Cr4AlCuS8 [No. 216] was studied in DFT-LDA, where its computed bandgap equals 0.0 eV. CuScTe2 [No. 156] was studied in DFT (PBEsol), where its computed bandgap equals 0.2 eV.